Computed values

1. Bi5GaBa2 [I4mm, No. 107]: r²SCAN+rVV10 bare conduction-electron plasma energy Ep 3.50 eV, minimum Drude plasma frequency over polarization directions 1.07 eV, lowest plasmon energy 10.61 eV, Q_LSP (−ε′/ε″) at 633 nm 0.11, solar-weighted absorptance of an optically thick sample 43 %, light transmittance τv of a 10 nm layer 23 %
2. Pd12ZrY3 [P4/mmm, No. 123]: r²SCAN intraband plasma frequency 3.89 eV, vF,rms 6.33 ×10⁵ m/s, interconnect figure of merit ρλ 22.2 ×10⁻¹⁶ Ω m², plasma frequency along the direction where it is lowest 3.86 eV, largest principal value of ωp 3.90 eV, figure of merit ρλ along the optimal transport axis 20.5 ×10⁻¹⁶ Ω m²